wurtzite GaN (P63mc), Cd on Ga's site next to Mg on Ga's site, charge -1, spin 1/2, about Cs symmetry, nucleus: Ga with 4 N at 1.92 to 1.97 Å, 4.43 Å from the atom with the most spin, mean of 2 alike by PBEsol on HSE06 geometries (remark: the isotropic part lacks core polarization) → gallium-69 contact hyperfine constant -11.9 MHz, ⁶⁹Ga anisotropic hyperfine parameter b (A∥ = a + 2b) 1.22 MHz